DFT results

We ran DFT-PBEsol on TiNb₂Ga₄ (I4/mmm) and found that its density of states within about 0.2 eV of the Fermi energy is 0.298 states/eV per atom, its isotropic shear modulus μ (Hill approximation) is 83.23 GPa, its modulus of elasticity (Hill average) is 208.6 GPa, its single-crystal elastic constant C11 is 226.4 GPa, its single-crystal elastic constant C12 is 117.5 GPa and its single-crystal elastic constant C13 is 85.30 GPa.
We ran r2SCAN+rVV10 on the (100) surface of CaNiPN (P4/nmm) (7.2 Å thick film) and found that its density of states within about 0.2 eV of the Fermi energy is 0.408 states/eV per atom.
We ran optB88-vdW on a two-dimensional (2D) nanosheet of HfTaSnSe₆ (Cm) (1L nanosheet) and found that its density of states within about 0.2 eV of the Fermi energy is 0.252 states/eV per atom.
When the (11-20) surface of CaLa₂P (R-3m) (8.0 Å thick film) is calculated with HISS+SOC, the density of states within about 0.2 eV of the Fermi energy is 0.838 states/eV per atom.